zincblende Si0.5Ge0.5, silicon–germanium divacancy, an ordered alloy, charge -2, spin 1, about Cs symmetry, nucleus: Si with 3 Ge at 2.47 to 2.62 Å and 2 Si at 2.77 to 2.79 Å, 4.33 Å from the atom with the most spin by DFT-HSE06 → atomic spin population (Voronoi partitioning) 0.017 electrons, site-projected net spin of s character (PAW sphere) 0.007 electrons, d-orbital spin population in the atom's PAW sphere 0.001 electrons
Si, carbon interstitial next to substitutional antimony, charge +2, spin 1/2, about Cs symmetry, nucleus: Si with 1 C at 1.82 Å, 2 Si at 2.33 Å and 1 Sb at 2.68 Å, 1.82 Å from the atom with the most spin by DFT-HSE06 → atomic spin population (Voronoi partitioning) 0.012 electrons, site-projected net spin of s character (PAW sphere) -0.004 electrons, p-orbital spin population in the atom's PAW sphere -0.010 electrons, d-orbital spin population in the atom's PAW sphere 0.013 electrons
beta-Si3N4 (P6_3/m), germanium replacing nitrogen, charge -2, spin 1/2, on the N site with 3 Si at a mean 1.74 Å, about Cs symmetry, nucleus: Si with 3 N at 1.77 to 1.83 Å and 1 Ge at 2.19 Å, with the most spin by PBEsol on HSE06 geometries (remark: this charge is never the stable one) → atomic spin population (Voronoi partitioning) 0.289 electrons
4H-SiC, silicon-site vacancy next to oxygen replacing carbon, 4H polytype, charge 0, spin 1, on the hexagonal site of C and the quasi-cubic site of Si, about Cs symmetry, nucleus: Si with 4 C at 1.82 to 1.90 Å, 1.82 Å from the atom with the most spin, mean of 2 alike, the higher in isotropic coupling's size of 2 such by r2SCAN on HSE06 geometries → atomic spin population (Voronoi partitioning) 0.000 electrons